ordered Mg0.6Cd0.4S0.4Te0.6 [Cm] | GGA-PBEsol | volume per atom 29.1 Å3/atom
LaMg2O6Ta [R-3], +3% uniaxial deformation along [11-20], cell otherwise fixed | N12 (remark: doubtful) | electron band mass 2.93 m_e
Co2O [Pnnm] | AM05 | magnetic moment 1.34 μB/atom
PdRu6Sn4 [P3m1], pressurized to 6 GPa | r²SCAN (remark: doubtful) | volume per atom 16.5 Å3/atom
AlNO2Zn2 [Cmc2_1] | SevenNet-0+D3(BJ) (machine-learned potential) | formation energy from the elements -1.55 eV per atom
CoIn2 [Fddd], at 7.5 GPa | vdW-DF-cx | density of electronic states g(E) within roughly 0.4 eV on either side of the Fermi level 0.879 states/eV per atom
Co3Ni3Ru [R3m], under biaxial strain of +0.75% in the (0001) plane | GGA-PBEsol | volume per atom 11.1 Å3/atom
FeIrSi2Y [I-4m2], under biaxial strain of -1% in the (001) plane | MACE-MPA-0 (machine-learned potential) | strain energy per atom 2.623 meV/atom | direction-averaged in-plane stress σip (positive for tension) -2.684 GPa
Pd3Pt3Si8 [P2/m] | GGA-PBEsol | formation energy from the elements -0.49 eV per atom
beta-SiZr, +1.5% [100] uniaxial strain | GGA-PBEsol | density of electronic states g(E) within roughly 0.2 eV on either side of the Fermi level 0.269 states/eV per atom | ⟨vF⟩ 4.808 10⁵ m/s | strain energy per atom 1.949 meV/atom | uniaxial stress σ (positive in tension) 2.514 GPa
N2TeU2 [I4/mmm], sheared by +3.6% between the [100] and [001] axes | LDA | computed E_gap 0.00 eV
Cs2KCoC6N6 [Fm-3m] | GGA-PBEsol | computed minimum vertical band gap 4.583 eV
Br6ScTi [R-3] | GGA-PBEsol | density of electronic states g(E) within roughly 0.2 eV on either side of the Fermi level 0.693 states/eV per atom | spin polarization near the Fermi level 99.97 % | Voigt–Reuss–Hill shear modulus 21.17 GPa | polycrystalline Young's modulus (Hill) 49.88 GPa | C11 47.69 GPa | C12 4.93 GPa
AlCrNi2 [P4_2/mmc] | MGGAC | density of electronic states g(E) within roughly 0.4 eV on either side of the Fermi level 0.511 states/eV per atom | spin polarization near the Fermi level 11.02 % | largest local spin magnetic moment μ_spin 3.387 μ_B
C2H4N2S2 [P2_1/c] | HISS+SOC | computed E_gap 3.59 eV
CdZnGeSe4 [I-4], -1.5% biaxial strain in the (001) plane | GGA-PBEsol | volume per atom 24.4 Å3/atom
Ca2SnO4 [Pbam], +3% biaxial strain in the (100) plane, other dimensions held | HSE06+BSE | n_BSE(589 nm) 2.047
H6MnNaRb [F-43m] | HSE06 | magnetic moment 0.33 μB/atom
FeGePt2 [Fm-3m] | GGA-PBEsol | formation energy from the elements -0.10 eV per atom
AlH5Na2 [P4/mmm] | optB88-vdW | electron band mass 0.45 m_e
In3Ga3PSb5 [Pm], +2.4% uniaxial strain along [001] | r²SCAN | volume per atom 30.8 Å3/atom
Zr2N [I41/amd] | GGA-PBEsol | volume per atom 15.9 Å3/atom
S2TiV [P312] | SCAN (remark: doubtful: it includes the strain energy of another functional's geometry) | formation energy from the elements -1.29 eV per atom
BaNiPb2 [Cmcm], -0.5% [100] uniaxial strain | HSE03 | computed E_gap 0.00 eV